DFT results

tantalum niobium carbide (TaNb<sub>2</sub>C<sub>3</sub>) (C2/m) / r2SCAN / Ta 5d projected DOS at the Fermi level (states/eV per Ta atom) 0.35 / Nb 4d projected DOS at the Fermi level (states/eV per Nb atom) 0.51 / C 2p projected DOS at the Fermi level (states/eV per C atom) 0.14
BiRhS2 (P3m1) / r2SCAN+rVV10 / Bi 6s projected DOS at the Fermi level (states/eV per Bi atom) 0.017 / Bi 6p projected DOS at the Fermi level (states/eV per Bi atom) 0.42 / Rh 4d projected DOS at the Fermi level (states/eV per Rh atom) 0.087 / S 3p projected DOS at the Fermi level (states/eV per S atom) 0.053
cesium potassium uranium oxide (Cs<sub>3</sub>K<sub>2</sub>UO<sub>6</sub>) (C2/m) / r2SCAN / U 6d projected DOS at the Fermi level (states/eV per U atom) 0.002 / U 5f projected DOS at the Fermi level (states/eV per U atom) 0.26 / O 2p projected DOS at the Fermi level (states/eV per O atom) 0.48
intermetallic CaAgGa<sub>2</sub> (Cmcm) / r2SCAN / Ca 3d projected DOS at the Fermi level (states/eV per Ca atom) 0.27 / Ag 4d projected DOS at the Fermi level (states/eV per Ag atom) 0.048 / Ga 4s projected DOS at the Fermi level (states/eV per Ga atom) 0.041 / Ga 4p projected DOS at the Fermi level (states/eV per Ga atom) 0.31
Sc<sub>5</sub>CO<sub>5</sub> (C2/m) / r2SCAN / Sc 3d projected DOS at the Fermi level (states/eV per Sc atom) 0.35 / C 2p projected DOS at the Fermi level (states/eV per C atom) 0.048 / O 2p projected DOS at the Fermi level (states/eV per O atom) 0.024
intermetallic ScZr<sub>2</sub>Ir<sub>3</sub> (P4/mmm) / r2SCAN / Sc 3d projected DOS at the Fermi level (states/eV per Sc atom) 0.38 / Zr 4d projected DOS at the Fermi level (states/eV per Zr atom) 0.60 / Ir 5d projected DOS at the Fermi level (states/eV per Ir atom) 0.47
intermetallic MgHf<sub>2</sub>Au<sub>6</sub> (C2/m) / r2SCAN / Hf 5d projected DOS at the Fermi level (states/eV per Hf atom) 0.72 / Au 5d projected DOS at the Fermi level (states/eV per Au atom) 0.051
Sc2N (P63mc) / r2SCAN / Sc 3d projected DOS at the Fermi level (states/eV per Sc atom) 0.50 / N 2p projected DOS at the Fermi level (states/eV per N atom) 0.021
Co5Ir (P-62m) / r2SCAN / Co 3d projected DOS at the Fermi level (states/eV per Co atom) 0.71 / Ir 5d projected DOS at the Fermi level (states/eV per Ir atom) 0.44
intermetallic CrMnPtZn (F-43m) / r2SCAN / Cr 3d projected DOS at the Fermi level (states/eV per Cr atom) 0.85 / Mn 3d projected DOS at the Fermi level (states/eV per Mn atom) 0.23 / Pt 5d projected DOS at the Fermi level (states/eV per Pt atom) 0.22 / Zn 3d projected DOS at the Fermi level (states/eV per Zn atom) 0.007
intermetallic V<sub>3</sub>PdPt<sub>12</sub> (P4/mmm) / r2SCAN / V 3d projected DOS at the Fermi level (states/eV per V atom) 1.35 / Pd 4d projected DOS at the Fermi level (states/eV per Pd atom) 0.78 / Pt 5d projected DOS at the Fermi level (states/eV per Pt atom) 0.85
Sc2ZrP3 (Pnma) / r2SCAN / Sc 3d projected DOS at the Fermi level (states/eV per Sc atom) 0.25 / Zr 4d projected DOS at the Fermi level (states/eV per Zr atom) 0.52 / P 3p projected DOS at the Fermi level (states/eV per P atom) 0.086
actinium cobalt carbide (AcCoC<sub>2</sub>) (Amm2) / r2SCAN / Ac 6d projected DOS at the Fermi level (states/eV per Ac atom) 0.23 / Ac 5f projected DOS at the Fermi level (states/eV per Ac atom) 0.051 / Co 3d projected DOS at the Fermi level (states/eV per Co atom) 0.65 / C 2p projected DOS at the Fermi level (states/eV per C atom) 0.11
intermetallic SrAu<sub>4</sub>ZnAl<sub>2</sub> (R-3m) / r2SCAN / Sr 4d projected DOS at the Fermi level (states/eV per Sr atom) 0.44 / Au 5d projected DOS at the Fermi level (states/eV per Au atom) 0.084 / Zn 3d projected DOS at the Fermi level (states/eV per Zn atom) 0.006 / Al 3p projected DOS at the Fermi level (states/eV per Al atom) 0.42
intermetallic Sr<sub>2</sub>PdZn<sub>2</sub> (C2/m) / r2SCAN / Sr 4d projected DOS at the Fermi level (states/eV per Sr atom) 0.74 / Pd 4d projected DOS at the Fermi level (states/eV per Pd atom) 0.13 / Zn 3d projected DOS at the Fermi level (states/eV per Zn atom) 0.006
Ca4Au3Ge (I4/mmm) / r2SCAN / Ca 3d projected DOS at the Fermi level (states/eV per Ca atom) 0.38 / Au 5d projected DOS at the Fermi level (states/eV per Au atom) 0.041 / Ge 4s projected DOS at the Fermi level (states/eV per Ge atom) 0.021 / Ge 4p projected DOS at the Fermi level (states/eV per Ge atom) 0.59